Computed values

DD-PBE0 on HSE06 geometries predicts that Si on As's site next to Zn on Ga's site in zinc-blende GaAs in F-43m (charge -1, spin 1/2, about C3v symmetry, nucleus: Ga with 4 As at 2.45 to 2.46 Å, 6.14 Å from the atom with the most spin, mean of 3 alike) (remark: the isotropic part lacks core polarization) has an isotropic hyperfine parameter a(⁶⁹Ga) of 7.71 MHz and a b(⁶⁹Ga) (axial hf term, A∥ = a + 2b) of 2.40 MHz.
DD-PBE0 on HSE06 geometries predicts that Ca_Ga-N_O in β-Ga₂O₃ in C2/m (charge +3, spin 1/2, on the O site with 3 Ga at a mean 1.91 Å and the Ga site with 6 O at a mean 2.00 Å, about C1 symmetry, nucleus: Ga with 4 O at 1.77 to 2.02 Å, 2.6 Å from the atom with the most spin) (remark: the isotropic part lacks core polarization) has an isotropic hyperfine parameter a(⁶⁹Ga) of 59.7 MHz and a b(⁶⁹Ga) (axial hf term, A∥ = a + 2b) of 5.60 MHz.
PBEsol on HSE06 geometries gives As_N-Zn_Ga in wurtzite GaN in P6₃mc (charge 0, spin 1/2, about Cs symmetry, nucleus: Ga with 3 N at 1.92 to 1.94 Å and 1 As at 2.28 Å, 2.28 Å from the atom with the most spin, mean of 2 alike) (remark: the isotropic part lacks core polarization) an isotropic hyperfine parameter a(⁶⁹Ga) of -26.3 MHz and a b(⁶⁹Ga) (axial hf term, A∥ = a + 2b) of 3.55 MHz.